With the study of adsorption in BEEF-vdW (on RPBE's structures), we obtain for the (10-10) surface of hexagonal In4 Mg7 (#187) a Bayesian error estimate σ for the adsorption energy of chlorine (BEEF-vdW) of 0.29 eV. Calculations on orthorhombic Ag1 Ca2 Cu1 (#38) with r2SCAN+rVV10 yield a shear modulus G of 19 GPa and an E of 48 GPa.